First-principles data

Ga2AuAgO4 in P-6m2
functional: r2SCAN shifted to the HSE06 gap
refractive index perpendicular to the c axis at 589 nm: 2.68
c-axis refractive index at 589 nm: 2.31

UCrLi2S4 in P2/m
functional: r²SCAN
volume per atom: 19 Å³/atom

Al3Pd2RhHf3 in P-62m
functional: r²SCAN
CIE 1976 lightness: 76
a*: 0.00
yellowness (b*): 8
C* value in CIELAB color space: 8

NiAc2CeO6 in C2/m
functional: r2SCAN+U shifted to the HSE06 gap
index of refraction along b at a wavelength of 589 nm: 2.12
index of refraction at 589 nm along a principal axis tilted 7° from a: 2.14
refractive index at 589 nm for light polarized nearly perpendicular to the ab plane: 2.18

Tm2Zn17 in P63/mmc
functional: r²SCAN
number of 5d electrons per thulium atom in filled states: 3.1
Tm 5d-band center vs. E_F (occupied states): -2.24 eV
number of 3d electrons per zinc atom in filled states: 10
Zn 3d-band center vs. E_F (occupied states): -7.83 eV

IrCuTlBr6 in C2
functional: r2SCAN+rVV10 shifted to the HSE06 gap
theoretical onset energy in excess of the band gap E_g: 0.07 eV
lowest photon energy with direct absorption coefficient α_dir ≥ 10 μm⁻¹: 1.32 eV
direct contribution to the absorption coefficient at 589 nm: 12 per μm
limiting efficiency of a 0.5-micrometre-thick solar cell based on the direct absorption spectrum: 30.3 %

C9H6Br3N in P-1
functional: r2SCAN+rVV10 shifted to the HSE06 gap
lowest photon energy with direct absorption coefficient α_dir ≥ 1 μm⁻¹: 3.91 eV
theoretical onset energy in excess of the band gap E_g: 0.10 eV
lowest photon energy with direct absorption coefficient α_dir ≥ 10 μm⁻¹: 3.98 eV
direct contribution to the absorption coefficient at 589 nm: 0.00 per μm
limiting efficiency of a 0.5-micrometre-thick solar cell based on the direct absorption spectrum: 0.1 %

SrCaAuBi in F-43m
functional: r2SCAN+rVV10
Bader volume averaged over Sr sites: 19.4 Å^3
Bader volume averaged over Ca sites: 15.4 Å^3
Bader volume averaged over Au sites: 36.1 Å^3
Bader volume averaged over Bi sites: 44.4 Å^3

TaTiCa2O6 in C2/m
functional: r2SCAN+U
AFM ordering temperature (T_N): 21 K
T_ord (mean field): 58 K
Curie–Weiss θ: -76 K
magnon bandwidth: 30 meV
maximum spin-wave velocity: 20 km/s

Rh5CoV6 in Immm
functional: r²SCAN
formation energy per atom: -0.3 eV/atom

PuTl3Na3Br8 in R-3m
functional: r2SCAN+rVV10
volume per atom: 32 Å³/atom

Cu3Pt4Rh in I4/mmm
functional: r²SCAN
stiffness matrix element C11: 310 GPa
stiffness matrix element C12: 217 GPa
stiffness matrix element C13: 184 GPa
stiffness matrix element C33: 288 GPa
stiffness matrix element C44: 98.9 GPa
stiffness matrix element C66: 126 GPa

BaSrNiZn in R3m
functional: r2SCAN+rVV10
density of states at the Fermi level: 0.54 per eV per atom

YGdRb2Se4 in P-3m1
functional: r2SCAN+rVV10 shifted to the HSE06 gap
refractive index perpendicular to the c axis at 589 nm: 2.46
c-axis refractive index at 589 nm: 2.32

Sc3Zr3FeBi2 in P-62m
functional: r²SCAN
logarithmic volume derivative of the magnetic moment: 1.02
bulk modulus B: 75.2 GPa

WMn2Ca3O9 in P21/c
functional: r2SCAN+U
E_hull: 21 meV atom⁻¹
calculated density: 5.40 g/cm³

Zn3SmP3 in P63/mmc
functional: HSE
remark: 4f levels left out
theoretical band gap E_g: 0.6 eV

AlRh5Hf2 in Pbam
functional: r²SCAN
nearest-neighbour Rh–Al distance: 2.56 angstrom
nearest-neighbour Hf–Rh distance: 2.70 angstrom

thallium(I) oxide in R-3m
functional: GW (G₀W₀@r2SCAN)
theoretical band gap E_g: 1.1 eV

NbBa5N5 in Pbcm
functional: r²SCAN
bulk-to-shear modulus ratio: 2.84
speed of longitudinal sound waves: 4.10 km/s
S-wave velocity V_S: 2.01 km/s
average sound velocity: 2.26 km/s
θ_D: 239 K
minimum lattice thermal conductivity: 0.57 W/m·K

C3H5CuIN3S in P21/c
functional: r2SCAN+rVV10
number of 3d electrons per copper atom in filled states: 9.8
normalized first moment of the occupied Cu 3d projected density of states about the VBM: -1.28 eV
number of 2p electrons per carbon atom in filled states: 2.4
normalized first moment of the occupied C 2p projected density of states about the VBM: -6.82 eV
number of 2p electrons per nitrogen atom in filled states: 3.0
normalized first moment of the occupied N 2p projected density of states about the VBM: -6.57 eV

NbFe2Te3 in P21/m
functional: r2SCAN+rVV10
unsigned on-site spin magnetic moment (Nb, w/ SOC): 0.54 μ_B
total m_s (with SOC): 4.75 μB per formula unit

Mn2O(PO4) in Pnnm
functional: r2SCAN+U
hole mass along the a-axis: 1.2 m0
hole effective mass along the c axis: 4.9 m0

SnCu4Sc in F-43m
functional: r²SCAN
Sc 3d partial density of states at the Fermi level per eV per Sc atom: 1.50
Cu 3d partial density of states at the Fermi level per eV per Cu atom: 0.13
Sn 5s partial density of states at the Fermi level per eV per Sn atom: 0.16
Sn 5p partial density of states at the Fermi level per eV per Sn atom: 0.23

Sn2Zr8C3N3 in P-3m1
functional: r²SCAN
principal component of the electric field gradient at the tin site: -29.5 ×10²¹ V/m²
(V_xx − V_yy)/V_zz at the Sn site: 0.00

Fr2LiSbBr6 in Fm-3m
functional: r2SCAN+rVV10
electron band mass: 0.52 m0

UNa7Se6 in R3
functional: r2SCAN+rVV10
E_hull: 60 meV atom⁻¹
cohesive energy per atom: 3.44 eV/atom
calculated density: 3.86 g/cm³
ΔH_f (incl. SOC): -1.298 eV/atom

Cs2KWF6 in R-3m
functional: r2SCAN+U
formation energy per atom: -2.9 eV/atom

ZrGeTe in P4/nmm
functional: r²SCAN
ρ × λ (worst axis): 164 ×10⁻¹⁶ Ω m²

InBiO4 in P2/c
functional: HSE
theoretical smallest valence-to-conduction band separation at the same k-point: 1.11 eV
theoretical electronic band gap E_g with SOC included: 1.15 eV
theoretical min. direct gap (incl. SOC): 1.15 eV

Y6CoBr10 in P-1
functional: r2SCAN+rVV10 shifted to the HSE06 gap
theoretical onset energy in excess of the band gap E_g: 0.07 eV
lowest photon energy with direct absorption coefficient α_dir ≥ 10 μm⁻¹: 1.64 eV
direct contribution to the absorption coefficient at 589 nm: 15 per μm
limiting efficiency of a 0.5-micrometre-thick solar cell based on the direct absorption spectrum: 21.9 %

Pt2Te4Cl in R-3m
functional: r2SCAN+rVV10
Bader volume averaged over Pt sites: 21.1 Å^3
Bader volume averaged over Te sites: 26.1 Å^3
Bader volume averaged over Cl sites: 27.5 Å^3